Within PBEsol, a V_N^{0} center (site 2 of 5) in ordered Sc0.625Al0.375N (space group P-6m2, #187) (48-atom simulation cell) (remark: doubtful) is found to have a net spin magnetization integrated over the cell of 0.243 Bohr magnetons and a maximum local spin moment of 0.022 Bohr magnetons. Within HSE06, a N_O center (site 1 of 3) in O8TiV3 (space group Cmmm, #65) (sublattice concentration 1/16) is found to have a net spin magnetization integrated over the cell of 5 Bohr magnetons and a maximum local spin moment of 0.945 Bohr magnetons. Within PBE, a V_Ti^{0} center in rutile O2Ti (space group P4_2/mnm, #136) (24-atom simulation cell) is found to have a net spin magnetization integrated over the cell of 4.001 Bohr magnetons and a maximum local spin moment of 0.761 Bohr magnetons. W substituting for Ta in Li5TaO5 (space group C2/m) (1 in 6) was studied in r2SCAN, where its net spin magnetization integrated over the cell equals 1 Bohr magnetons and its maximum local spin moment equals 0.386 Bohr magnetons. A V_Sn^{0} center in ordered Sn0.5Si0.5O2 (space group Cmmm, #65) (24-atom simulation cell) was studied in LDA (remark: doubtful: the moment doesn't fit the electron count, so bands are partly filled on this k-mesh), where its net spin magnetization integrated over the cell equals 0.903 Bohr magnetons and its maximum local spin moment equals 0.117 Bohr magnetons. Within HSEsol, a V_Sb^{0} center in a sheet of Sb2SeTe2 (35-atom simulation cell) (remark: doubtful) is found to have a net spin magnetization integrated over the cell of 3 Bohr magnetons. A Sb_Se center (site 1 of 3) in ordered In0.5Ga0.5Se0.75Te0.25 (space group P3m1, #156) (sublattice concentration 1/12) was studied in LDA (remark: doubtful), where its net spin magnetization integrated over the cell equals 0.207 Bohr magnetons and its maximum local spin moment equals 0.099 Bohr magnetons. Within rev-vdW-DF2, an As_S center (site 4 of 4) in HfS4Sn (space group P3m1, #156) (6.25% As doping) (remark: doubtful) is found to have a net spin magnetization integrated over the cell of 0.376 Bohr magnetons and a maximum local spin moment of 0.093 Bohr magnetons.